rev-vdW-DF2 predicts that CH₃CH* + O* -> CH₃C* + OH* on Ru (10-15) has a C-H distance in the transition state (breaking bond) of 1.48 Å, a H-O distance in the transition state (forming bond) of 1.18 Å, a magnitude of the transition state's imaginary frequency (rigid slab) of 1206 cm-1, a net Bader charge on the adsorbate in the transition state of -0.99 e and a zero-point correction to the forward barrier of -0.15 eV.